First-principles data

| Formula | Symmetry | System | Method | Density of states within about 0.4 eV of the Fermi level [states/eV per atom] |
|---|---|---|---|---|
| CoPt7 | Fm-3m, No. 225 | nonmagnetic calculation | HSE06 | 1.308 |